First-principles data

compound & space group & system & experiment & theory & result \\
\hline
tetragonal AgInS$_2$ & - & point defect Te$_{\mathrm{S}}$, 1 out of 16 & undoped AgInS2 (chalcopyrite, I-42d): band gap 1.9 eV & RS-DDH & calculated maximum bandgap in the neighbourhood of the Fermi energy 1.481 eV; calculated gap between the highest occupied and lowest unoccupied levels 1.481 eV \\
hexagonal YAgAl & P-6m2, No. 187 & point defect Y$_{\mathrm{Ag}}$ (q = 0), 36-atom supercell & - & rev-vdW-DF2 & DOS within ~0.4 eV of E$_F$ 0.655 states/eV per atom \\
TiMo3Te8 & P-6m2 & neutral Ti interstitial, 36-atom cell & - & rVV10 & DOS within ~0.4 eV of E$_F$ 0.358 states/eV per atom \\
tetragonal MoOBr$_4$ & I4, No. 79 & point defect Cl$_{\mathrm{O}}$, 1 out of 5 & - & r2SCAN+rVV10 & net spin magnetisation per cell 1 μB; maximum site-projected spin moment 0.322 μB \\